Calculations on SiHF<sub>3</sub>* dissociation to SiF<sub>3</sub>* + H* at the (211) surface of iridium with optB88-vdW//rev-vdW-DF2 (remark: not checked against measurements) yield an energy change of the surface reaction, each species adsorbed on its own of -1.71 eV.
With r²SCAN+rVV10, we obtain for the reaction O-[C2H6ClSi]* + MoCl5 → O-MoCl4* + [C2H6ClSi]Cl at a full inhibitor layer of dichlorodimethylsilane (bound by SiMe2Cl2 + H* → SiC2H6Cl* + HCl; 3.6 per nm²), less one molecule per cell, on amorphous Al2O3 with 7.2 OH per nm² (1.11 nm² cell) (remark: not checked against measurements; one patch of a glass that a learned potential made; the separated products may be too high; the slab has a lower form) a ΔE<sub>r</sub> for non-interacting reactants going to non-interacting products of -0.52 eV.
Calculations on the reaction C2H3O2* → C2H3O* + O* at a full inhibitor layer of acetic acid (bound by AcOH → C2H3O2* + ½ H2; 6.8 per nm²) on bare Co(0001) surface (1.47 nm² supercell) with rev-vdW-DF2//r²SCAN+rVV10 (remark: r2SCAN+rVV10 missed its lab check on layers' densities and losses; other bonds change too; the products may lie far above their lowest places) yield a reaction energy to the adsorbed products of 0.98 eV.
With optB88-vdW//rev-vdW-DF2, we obtain for loss of one H atom from adsorbed CHNH<sub>2</sub> to the surface, forming CNH<sub>2</sub>* and H*, on Si-terminated Mo<sub>3</sub>Si(110) (remark: not checked against measurements) an energy change of the surface reaction, each species adsorbed on its own of 0.65 eV.
With RPBE//rev-vdW-DF2, we obtain for Ir(C<sub>2</sub>H<sub>4</sub>)(CO)<sub>3</sub>* → Ir(CO)<sub>3</sub>* + C<sub>2</sub>H<sub>4</sub>* on Al/Ir-terminated IrAl(110) (remark: this method puts whole depositions too far uphill) an energy change of the surface reaction, each species adsorbed on its own of -0.54 eV.
With optB88-vdW//rev-vdW-DF2, we obtain for CH<sub>3</sub>C(CH<sub>3</sub>)N* → CH<sub>3</sub>CN* + CH<sub>3</sub>* on N/Ti-terminated TiN(100) (remark: not checked against measurements) an energy change of the surface reaction, each species adsorbed on its own of 0.75 eV.
With optB88-vdW//rev-vdW-DF2, we obtain for the reaction CHCHCO* → CCHCO* + H* on Ni(111) (remark: not checked against measurements) an energy change of the surface reaction, each species adsorbed on its own of 0.11 eV.
With optB88-vdW//rev-vdW-DF2, we obtain for the elementary step Al(C<sub>2</sub>H<sub>5</sub>)Br<sub>2</sub>* + * → AlBr<sub>2</sub>* + C<sub>2</sub>H<sub>5</sub>* on Al-terminated Al<sub>3</sub>Ta(110) (remark: this method puts whole depositions too far uphill) an energy change of the surface reaction, each species adsorbed on its own of 0.53 eV.
Calculations on SiCl<sub>2</sub>N(CH<sub>3</sub>)<sub>2</sub>* dissociation to SiClN(CH<sub>3</sub>)<sub>2</sub>* + Cl* on the NiSi(111) surface exposing both Ni and Si with rev-vdW-DF2 (remark: not checked against measurements; the surface itself rearranges) yield an energy change of the surface reaction, each species adsorbed on its own of -0.49 eV.
Calculations on the surface step CuI* + H* → Cu* + HI* on the Cu(111) surface with optB88-vdW//rev-vdW-DF2 (remark: this method puts whole depositions too far uphill) yield an energy change of the surface reaction, each species adsorbed on its own of 1.58 eV.
Calculations on the reaction PH3* → PH2* + H* on Si-terminated IrSi(011) (axes b < a < c) with RPBE//rev-vdW-DF2 (remark: not checked against measurements) yield an energy change of the surface reaction, each species adsorbed on its own of -0.55 eV.
With PBE0-D3(BJ) on r²SCAN+rVV10 geometries, we obtain for the reaction Si-F + HCl → Si-Cl + HF of one molecule with one Si-F bond in fluorine-doped silicate glass (SiOF) with 7 at% F (Si<sub>36</sub>F<sub>8</sub>O<sub>68</sub> supercell) (for a single 1.58 Å bond chosen for its low-energy transition state, bond lengths at the attacked atom Si–F 1.58 Å and Si–O 1.61, 1.61 and 1.61 Å, departing F bound to 1 Si) (remark: the same calculation in r2SCAN+rVV10 missed its lab check on reaction energies; the glass is a bond-switching model) a reaction energy E<sub>rxn</sub> (w.r.t. the isolated molecule and bare glass, by-product outgassed, negative if downhill) of 0.36 eV.
Calculations on CH<sub>2</sub>C(CH)CH<sub>2</sub>* → CH<sub>2</sub>C(C)CH<sub>2</sub>* + H* on the Mo/N-terminated β-Mo<sub>2</sub>N(001) surface with rev-vdW-DF2 (remark: not checked against measurements; the program warned about an electronic state) yield an energy change of the surface reaction, each species adsorbed on its own of -0.18 eV.
With RPBE//rev-vdW-DF2, we obtain for SiClCH3* → CH3* + SiCl* on TiSi2(021) (C49, Si-term., a < c < b) (remark: not checked against measurements) an energy change of the surface reaction, each species adsorbed on its own of -0.31 eV.
With r²SCAN+rVV10//rev-vdW-DF2, we obtain for CH<sub>3</sub>CH<sub>2</sub>OH* dissociation to CH<sub>3</sub>CH<sub>2</sub>O* + H* at the (111) surface of rhodium (remark: not checked against measurements; the slab's lower magnetic state isn't used) an energy change of the surface reaction, each species adsorbed on its own of -0.34 eV.
Calculations on the reaction Y-O + H2O → Y-OH + H-O of one molecule with one Y-O bond in glassy Y<sub>2</sub>Si<sub>2</sub>O<sub>7</sub> (attack at the Y of one YO7 unit, on a typical 2.31 Å bond whose leaving O is linked to 1 Si and 2 Y at 87° and 127° to it) with PBE0-D3(BJ) on r²SCAN+rVV10 geometries (remark: the same calculation in r2SCAN+rVV10 missed its lab check on reaction energies; a learned potential made the glass; other bonds change too; the search is unsure in glasses with a metal; the attacked bond doesn't fully break) yield a ΔE<sub>rxn</sub> (vs. free molecule + empty glass, negative = favourable) of 0.16 eV.
With HSE06-D3(BJ)//r²SCAN+rVV10, we obtain for the reaction O-H* + Ru(EtCp)2 → O-Ru(EtCp)* + EtCpH (Ru(EtCp)2 = bis(ethylcyclopentadienyl)ruthenium) at a full inhibitor layer of aniline (bound by aniline + OH* → C6H6N* + H2O; 2.3 per nm²), less one molecule per cell, on hydroxylated m-ZrO<sub>2</sub>(-111) surface (4.5 bridging OH/nm²) (1.33 nm² supercell) (remark: not checked against measurements) a reaction energy from the separated reactants to the adsorbed products of 0.62 eV.
Calculations on the etch step (*Ge)(*GeH)2GeH + HCl(g) → (*Ge)(*GeH)2GeCl + H2(g) (HCl replacing H) on slab of Ge(110) whose top-layer atoms are each capped with one H (1.36 nm² surface cell) with RPBE//r²SCAN+rVV10 (remark: not checked against measurements; a state may be no true minimum) yield a ΔE (separated reactants → adsorbed products) of -0.49 eV and a desorption energy of the gas-phase product of 0.01 eV.
Calculations on the reaction Ta-O + HF → Ta-F + H-O of one molecule with one Ta-O bond in amorphous Ta2O5 (at one 1.9 Å bond picked as typical, with the attacked Ta bonded to 6 O, and the leaving O to 3 Ta at angles of 125° and 140° to the bond) with r²SCAN+rVV10 (remark: this method missed its lab check on reaction energies; a learned potential made the glass; the search is unsure in glasses with a metal; the molecule splits at another bond first; the attacked bond doesn't fully break) yield a ΔE<sub>rxn</sub> (vs. free molecule + empty glass, negative = favourable) of 0.39 eV.
Calculations on dissociation of adsorbed CH<sub>3</sub>O into adsorbed HCHO and an adsorbed H atom on Ni-terminated δ-Ni<sub>2</sub>Si(100) (axes b < a < c) with r²SCAN+rVV10//rev-vdW-DF2 (remark: not checked against measurements) yield an energy change of the surface reaction, each species adsorbed on its own of 0.66 eV.
Calculations on the reaction cyclo[CH(SiH3)CHCHCHCH]* → cyclo[CH(SiH2)CHCHCHCH]* + H* on Si-terminated CoSi2(111) with RPBE//rev-vdW-DF2 (remark: not checked against measurements) yield an energy change of the surface reaction, each species adsorbed on its own of -0.67 eV.
With HSE06-D3(BJ)//r²SCAN+rVV10, we obtain for the etch step *Hf + *OH + HF(g) + HF(g) → *Hf-F + HF(g) + H2O(g) (HF turning OH into H2O, with a second HF as the proton's relay) on hydroxylated monoclinic HfO<sub>2</sub>(-111) slab with surface densities of 2.3 terminal OH, 2.3 bridging OH and 2.3 H<sub>2</sub>O per nm² (1.31 nm² surface cell) (remark: not checked against measurements; the product is barely a minimum) a ΔE<sub>rxn</sub> (separated reactants → adsorbed products, before desorption) of -2.26 eV.
Calculations on the reaction Cl* + H* → HCl(g) (recombinative desorption) at the two atoms of the upper terrace's last dimer (Si-Cl and Si-H) on stepped silicon (001)-(2×1) surface, rebonded SB edge structure, all other surface sites capped by H (4.73 nm² surface cell) with HSE06-D3(BJ)//r²SCAN+rVV10 (remark: not checked against measurements; a bare dimer is flat rather than buckled in some state) yield a reaction energy including product desorption of 2.90 eV, a reaction energy to the adsorbed products, before desorption of 2.60 eV and a product desorption energy of 0.30 eV.
With rev-vdW-DF2, we obtain for the reaction CCCCC* → CCCC* + C* on Si-terminated tetragonal MoSi2(112) (remark: not checked against measurements; the surface itself rearranges) an energy change of the surface reaction, each species adsorbed on its own of 0.89 eV.